{"compound": "Li6VO5Cl", "space_group": "F-43m", "system": "ion: Li, by: vacancy, directions: 3", "method": "a learned potential (on structures that it relaxed and DFT didn't)", "Li vacancy migration barrier for 3D diffusion (machine-learning potential) [eV]": 0.27}